First-principles data

r2SCAN gives Zr2NbCo2 (Immm) (+1.2% biaxial strain in the (001) plane) a lowest optical phonon at the zone centre (negative if imaginary) of 125.0 cm⁻¹.
HSE12s predicts that TiPtHg (P4/nmm) has a calculated band gap of 0.00 eV.
Experiment gives unstrained Fe0.5Ni0.5 (alloy, Fm-3m) an ordered moment of 2.54 μB (single crystal, for Fe, 300 K, disordered, neutron scattering). WC gives L10 NiFe (+3% strain along the [100] axis, no transverse cell relaxation) a density of states within about 0.2 eV of the Fermi level of 0.686 states/eV per atom, a mean Fermi velocity of 4.262 10⁵ m/s, a spin polarisation near the Fermi level of -49.50 % and a largest spin moment on one atom of 2.674 μB.
SevenNet-l3i5 (machine-learned potential) predicts that hexagonal Al1 Ti1 Zn1 (P-6m2, #187) has an energy of formation of -0.37 eV per atom.
r2SCAN gives cubic TiAl3 (-0.5% biaxial strain parallel to (001)) a density of states within about 0.2 eV of the Fermi level of 0.549 states/eV per atom, a mean Fermi velocity of 5.415 10⁵ m/s, an energy relative to the unstrained cell of 0.585 meV/atom and a mean in-plane stress, positive in tension of -1.238 GPa.
r2SCAN predicts that rhombohedral Ga1 In2 N5 Sc2 (R-3m, #166) (remark: doubtful) has a hole mass (harmonic mean over directions) of 0.669 m_e.
HSE06 gives pyrite TiO2 a lowest optical phonon at the zone centre (negative if imaginary) of -228.0 cm⁻¹.
HSE06 predicts that Si3C (P-4m2) (+0.8% biaxial strain in the (001) plane) has a density of states within about 0.2 eV of the Fermi level of 0.053 states/eV per atom.